GaN, V(Ga), charge -2, spin 1/2, about Cs symmetry, nucleus: Ga with 4 N at 1.95 to 1.96 Å, 3.49 Å from the atom with the most spin by r²SCAN on HSE06 geometries (remark: the isotropic part lacks core polarization; in a test radical the isotropic part was over 25% off the all-electron value) -> isotropic ⁶⁹Ga hyperfine coupling a -8.65 MHz, axial ⁶⁹Ga hyperfine coupling b (A∥ = a + 2b) 0.49 MHz
monoclinic Ga2O3, F(O)–C(O) center, charge 0, spin 1/2, on the O site with 3 Ga at a mean 1.91 Å and the O site with 3 Ga at a mean 1.87 Å, about C1 symmetry, nucleus: Ga with 1 C at 1.87 Å and 3 O at 1.87 to 1.90 Å, 1.87 Å from the atom with the most spin by HSE06 (remark: this charge is never the stable one; the isotropic part lacks core polarization) -> isotropic ⁶⁹Ga hyperfine coupling a -185 MHz, axial ⁶⁹Ga hyperfine coupling b (A∥ = a + 2b) 6.71 MHz